According to EV93, AuAgBr5 (C2/m) (+1.6% biaxial strain in the (100) plane) has a density of states within about 0.2 eV of the Fermi energy of 0.392 states/eV per atom.
According to DFT (LDA), NbRuCoPt (Pmmm) has a density of states within about 0.2 eV of the Fermi energy of 0.733 states/eV per atom and a Fermi-surface average of v_F of 3.822 10⁵ m/s.
At the SCAN+rVV10 level, SSeSn (R3m) (lattice fixed to that of WSSe) shows a density of states within about 0.2 eV of the Fermi energy of 0.377 states/eV per atom.
According to rMS-RPBEl, GaNi2Al (Fm-3m) has a density of states within about 0.2 eV of the Fermi energy of 0.428 states/eV per atom and a Fermi-surface average of v_F of 7.144 10⁵ m/s.
At the DFT-PBEsol level, Fe3Pb (P63/mmc) (lattice fixed to that of Fe3Sn) shows a density of states within about 0.2 eV of the Fermi energy of 0.611 states/eV per atom, a spin polarization ratio near the Fermi energy of 6.51 % and a highest spin moment of any atom of 2.217 μB.
According to WC, Ni2SiV (P21/m) (at 20 GPa) has a density of states within about 0.2 eV of the Fermi energy of 0.652 states/eV per atom.
According to DFT-PBEsol, Fe4Ni5 (I4/m) (at 10 GPa) has a density of states within about 0.2 eV of the Fermi energy of 1.009 states/eV per atom, a spin polarization ratio near the Fermi energy of -45.44 % and a highest spin moment of any atom of 2.492 μB.
At the r2SCAN+D3(BJ) level, AlNZr3 (Cmcm) (+1.5% [001] uniaxial strain) shows a density of states within about 0.2 eV of the Fermi energy of 0.519 states/eV per atom, an E_strain of 2.628 meV atom⁻¹ and a σ_uniaxial (tensile > 0) of 3.249 GPa.
At the EV93 level, Au2Ga2HfMg2 (R-3m) shows a density of states within about 0.2 eV of the Fermi energy of 0.381 states/eV per atom.
According to r2SCAN+rVV10, 1T-NiTe2 (P-3m1) has a density of states within about 0.2 eV of the Fermi energy of 0.507 states/eV per atom, a Fermi-surface average of v_F of 5.736 10⁵ m/s and a total-energy difference E − E_R-3m of -53.18 meV atom⁻¹.
At the SG4 level, NbS (P-6m2) (+2.25% biaxial strain parallel to (0001), zero out-of-plane strain) shows a density of states within about 0.2 eV of the Fermi energy of 0.636 states/eV per atom, a Fermi-surface average of v_F of 5.564 10⁵ m/s, an E_strain of 18.64 meV atom⁻¹ and an average of the two in-plane principal stresses (tension taken as positive) of 8.716 GPa.
At the PBEsol+SOC level, NiPtCuAl3 (Pmm2) shows a density of states within about 0.2 eV of the Fermi energy of 0.436 states/eV per atom.